[r2SCAN+U] BaCuO5Pr2 (P4/mbm): Weiss constant θ without 4f-electron moments = 4.6 K
[r2SCAN+U] HoMnO3 (P63cm): Weiss constant θ without 4f-electron moments = -118 K